With ωB97X-D3(BJ), we obtain for gaseous HfCl(OMe)⁺ (doublet, cation of: chloro(methoxo)hafnium) a Hirshfeld charge on the Hf atom of 1.07 e, a Hirshfeld charge on the Cl atom of -0.07 e, a Hirshfeld charge on the methoxo ligand of 0.00 e, a Hirshfeld spin population on the Hf atom of 0.97, a Hirshfeld spin population on the Cl atom of 0.02 and a Hirshfeld spin population on the methoxo ligand of 0.01.

Calculations on gaseous Hf(SiMe3)Cl3⁻ (doublet, anion of: trichloro(trimethylsilyl)hafnium) with ωB97X-D3(BJ) yield a Hirshfeld charge on the Hf atom of 0.32 e, a Hirshfeld charge on the trimethylsilyl ligand of -0.38 e, a least positive Hirshfeld charge on one Cl atom of -0.34 e, a most positive Hirshfeld charge on one Cl atom of -0.30 e, a Hirshfeld spin population on the Hf atom of 0.79 and a Hirshfeld spin population on the trimethylsilyl ligand of 0.10.

With ωB97X-D3(BJ), we obtain for gaseous HfCpH2⁺ (singlet, cation of: (cyclopentadienyl)dihydridohafnium) a Hirshfeld charge on the Hf atom of 0.97 e, a Hirshfeld charge on the cyclopentadienyl ligand of 0.31 e and a Hirshfeld charge on each lone H on the central Hf of -0.14 e.

Calculations on gaseous Hf(OtBu)3 (name: tris(tert-butoxo)hafnium) with ωB97X-D3(BJ) yield a Hirshfeld charge on the Hf atom of 0.61 e, a Hirshfeld charge on each tert-butoxo ligand of -0.21 e, a Hirshfeld spin population on the Hf atom of 0.93 and a Hirshfeld spin population on each tert-butoxo ligand of 0.02.